N on O's site near the interface of amorphous Al2O3 on amorphous InGaZn4O7, 2.3 Å into the amorphous Al2O3 from interface 1, at a site bonded to 4 Al | HSE06 hybrid DFT (remark: one site in one model; the glass itself may hold the carrier; includes a wider rearrangement of the stack; not converged with the cell's size; this method missed its lab check) | ε(+5/+4) − E_VBM, a-InGaZn4O7: 0.43 eV | CTL (+5/+4) depth below the a-InGaZn4O7 CBM: 2.04 eV | ε(+5/+4) − E_VBM, a-Al2O3: 0.41 eV | CTL (+5/+4) depth below the a-Al2O3 CBM: 5.03 eV
substitutional W on an Zn site with added H near the amorphous HfO2/amorphous InGaZn4O7 interface, 0.3 Å from interface 1 on the amorphous HfO2 side | HISS (remark: one site in one model; one charge is only metastable; the glass itself may hold the carrier; includes a wider rearrangement of the stack; its depth differs with its charge; the same calculation in HSE06 missed its lab check) | ε(+2/+1) − E_VBM, a-InGaZn4O7: 3.47 eV